Q: What does DFT (r2SCAN) give for In2AgS3I (Cm)?
A: The lowest optical phonon frequency at Γ (imaginary shown as negative) is 22.01 cm-1.

Q: What does hybrid DFT (HSE06) give for Y2AlSi2 (Immm) (+1% biaxial strain in the (001) plane, other dimensions held)?
A: The lowest optical phonon frequency at Γ (imaginary shown as negative) is 135.9 cm-1.